Compound, System, Method, Remark, "log10 of the net rate per site in s⁻¹ at 150 °C, ignoring competing reactions", "log10 of the net rate per site in s⁻¹ at 250 °C, ignoring competing reactions", "log10 of the net rate per site in s⁻¹ at 350 °C, ignoring competing reactions"
amorphous SiO2 with 4.1 OH per nm², "reaction O-H* + TiCl4 → O-TiCl3* + HCl at a full inhibitor layer of acetic acid (bound by AcOH + OH* → C2H3O2* + H2O; 3.4 per nm²), 1.45 nm² cell, gas at 10 Pa", transition-state theory on optB88-vdW//r2SCAN+rVV10, not checked against measurements; one patch of a glass that a learned potential made; the slab has a lower form; with estimated vibrations, -6.7, -5.5, -4.7